Simulation summary

When the Si-N bond-breaking reaction in wet etching of silicon nitride by aqueous HF plus H3O⁺ (cluster model SiF3-N(SiH3)2) (3 extra explicit H2O, [preassociated etchant] = 1 M, associative mechanism) is calculated with PBE0-D3(BJ)/SMD//B3LYP-D4 (remark: this method missed its lab check), the Gibbs energy of the product complex relative to the separated reactants (25 °C) is -30.3 kJ/mol. We ran ωB97M-V/C-PCM//B3LYP-D4 on H2SO4-promoted Si–O hydrolysis in water of Si(CH3)(OH)2-OSiH3 (a cluster model of low-k organosilicate glass) (3 extra explicit H2O, [preassociated etchant] = 1 M, associative mechanism) (remark: this method missed its lab check) and found that its Gibbs energy of the product complex relative to the separated reactants (25 °C) is 24.3 kJ/mol. We ran r²SCAN-D4/SMD//B3LYP-D4 on H2O2-mediated Al–O bond scission in the Al2O3 model cluster Al(OH)2(H2O)-OAl(OH)2(H2O) in water without cleavage of the etchant's O–O bond (extra explicit waters: 3, etchant: 1 M, path: new group binds to the metal first) (remark: this method missed its lab check; includes the metal's uptake of water; the metal may hold too few waters; forms with a further bridge, which can be much lower, were left out) and found that its Gibbs energy of the product complex relative to the separated reactants (25 °C) is -3.5 kJ/mol. When the neutral hydrolysis of the Si-N bond in the silicon oxynitride cluster model Si(OSiH3)(NH2)2-NHSiH3 in water (pure water, 3 explicit water molecules added, via the associative pathway) is calculated with LC-ωPBE-D3(BJ)/SMD//B3LYP-D4 (remark: this method missed its lab check), the Gibbs energy of the product complex relative to the separated reactants (25 °C) is -37.8 kJ/mol.